Computed values

crystal  symmetry  case  theory  remark  result
Fe5PtPd4(101) surface  P4/mmm  10.6 Å thick film  r2SCAN  -  mean nearest-neighbour distance 2.553 Å; distance between the top and bottom atomic planes of the slab 10.12 Å; minimum interatomic distance 2.409 Å
La3PdSn3Ge2  P-62m  (10-10) surface, 19.8 Å film  PET-MAD-S 1.6 (machine-learned potential)  -  E_surf 0.74 J/m^2
CdSb2  P-3m1  point defect P_{Sb}, on 1 of 18 sublattice sites  PBEsol  -  DOS near EF (about ±0.4 eV) 0.438 states/eV per atom
HfZr3S7Se  P3m1  point defect Se_{S}^{0} (site 3 of 7), 36-atom host supercell, chemical potentials taken from the elemental phases  HSE06+D3(BJ)  doubtful: it includes the strain energy of another functional's geometry  formation energy E_f 0.43 eV